DFT results

## CZnZr3 (Cmcm, orthorhombic)
r2SCAN meta-GGA results
resistivity at 300 K (a): 35 μΩ cm
resistivity at 300 K (b): 98 μΩ cm
resistivity at 300 K (c): 93 μΩ cm

## Ba3O12SrW2Zn2 (R3m, rhombohedral), hole transport
r²SCAN + spin-orbit coupling results
highest power factor over relaxation time (300 K): 49 ×10¹⁰ W/(m K² s)
highest power factor over relaxation time (600 K): 79 ×10¹⁰ W/(m K² s)
highest power factor over relaxation time (900 K): 88 ×10¹⁰ W/(m K² s)